Task: estimate the MACE-MPA-0 (machine-learned potential) result for a neutral vacancy on the Sn sublattice (site 1 of 5) in Ca3LaSn12 intermetallic in P4/mmm, No. 123 (32-atom supercell, referenced to the pure elements).
Answer: formation energy E_f 0.56 eV

Task: estimate the r²SCAN result for BeNa2GeCl6 in R3, No. 146.
Answer: cell volume per atom 25.0 Å^3/atom

Task: estimate the HSE06 result for the sodium cerium selenide NaCeSe2 in R-3m, No. 166.
Answer: largest atomic spin magnetic moment 0.989 μ_B

Task: estimate the r²SCAN+D3(BJ)-ATM result for Bi substituting for Cu in calcium copper oxide CaCu2O3 in Pmmn, No. 59 (1 out of 16) (remark: doubtful).
Answer: substitution energy E_sub 0.43 eV

Q: What does HSE06 give for the (010) surface of Cd3S2Te in Fdd2 (6.4 Å film)?
A: The EA is 3.66 eV.

Task: estimate the PET-MAD-S 1.6 (machine-learned potential) result for a (001) slab of Y4RhNi intermetallic in C2/c, No. 15 (10.1 Å slab).
Answer: surface energy per unit area 1.14 J/m2

Q: What does r²SCAN give for a neutral Mg-on-Ni antisite in Mg4NiCu2 in R-3m (28-atom cell)?
A: The near-Fermi-level density of states (DOS, window half-width ≈ 0.4 eV) is 0.339 states/eV per atom.

Q: What does HSE06 give for the iridium palladium nickel silicide IrPdNi2Si2 in P4mm, No. 99?
A: The near-Fermi-level density of states (DOS, window half-width ≈ 0.4 eV) is 0.264 states/eV per atom.

Q: What does GGA-PBEsol give for the barium silver gold antimonide Ba2AgAuSb2 in P-6m2, No. 187?
A: The near-Fermi-level density of states (DOS, window half-width ≈ 0.4 eV) is 0.168 states/eV per atom.

Q: What does GGA-PBEsol give for the rubidium sodium rhodium chloride Rb2NaRhCl6 in P-3m1, No. 164?
A: The θ_D from the mean sound velocity is 162.7 K.

Q: What does GGA-PBEsol give for a neutral vacancy on the S sublattice (4-fold site) in Bi2MnMgS4Cl2 in C2/m, No. 12 (calculated in a cell of 30 atoms) (remark: not the ground state)?
A: The net spin magnetic moment per cell is 15 μ_B and the largest atomic spin magnetic moment is 4.179 μ_B.

Q: What does HSE06 give for a neutral Pt-on-Si antisite (3-fold site) in yttrium platinum silicide YPtSi2 in P2_1/m, No. 11 (calculated in a cell of 32 atoms)?
A: The near-Fermi-level density of states (DOS, window half-width ≈ 0.4 eV) is 0.272 states/eV per atom.

Q: What does HSE06 give for a neutral Sn-on-Sr antisite in strontium nickel tin antimonide Sr2Ni4SnSb3 in P-4m2, No. 115 (30-atom supercell, referenced to the pure elements) (remark: doubtful: it includes the strain energy of another functional's geometry)?
A: The formation energy E_f is 2.58 eV.

Q: What does TPSS give for a (010) slab of osmium bismuth selenide OsBiSe in P2_1/c, No. 14 (12.8 Å slab)?
A: The EA is 4.31 eV.

Task: estimate the rVV10 result for an ultrathin sheet of Sn2TaSSe5 in Cm, No. 8 (2L).
Answer: calculated band gap E_g 0.00 eV

Task: estimate the r²SCAN result for Pt4Cu3Sn intermetallic in I4/mmm, No. 139.
Answer: calculated band gap E_g 0.00 eV

Q: What does r²SCAN give for a (11-20) slab of cesium iron fluoride Cs2FeF6 in P-3m1, No. 164 (6.1 Å slab)?
A: The mean nearest-neighbor separation is 2.069 Å, the film thickness t from the outermost nuclear positions is 5.005 Å and the minimum interatomic distance is 1.756 Å.

Q: What does MGGAC give for an ultrathin sheet of Hf2S3Se in Pm, No. 6 (1 ML)?
A: The calculated band gap E_g is 1.60 eV.

Task: estimate the optB88-vdW result for a neutral vacancy on the Ir sublattice (site 3 of 3) in La4Ir3Cu intermetallic in Pmm2, No. 25 (calculated in a cell of 32 atoms).
Answer: near-Fermi-level density of states (DOS, window half-width ≈ 0.4 eV) 0.620 states/eV per atom

Task: estimate the GGA-PBEsol result for Fe substituting for Cu in CuIn5 intermetallic in I4/mcm, No. 140 (1 out of 4) (remark: doubtful).
Answer: near-Fermi-level density of states (DOS, window half-width ≈ 0.4 eV) 0.387 states/eV per atom

Q: What does GGA-PBEsol give for a sheet of CoCl3?
A: The EA is 5.26 eV.

Q: What does HSE06 give for a (110) slab of Rh3NiGa2 intermetallic in P4/mmm, No. 123 (4.2 Å slab)?
A: The calculated band gap E_g is 0.00 eV.

Q: What does HSE06 give for PdSnTeSe3 in P21 (remark: doubtful: it includes the strain energy of another functional's geometry)?
A: The mixing energy relative to PdSnSe4 and PdSnTe4 in the P21/c structure is -28.20 meV atom⁻¹.

Q: What does GGA-PBEsol give for CrRh5 intermetallic in Cm, No. 8?
A: The avg. distance from Rh to its 12 NNs is 2.657 Å.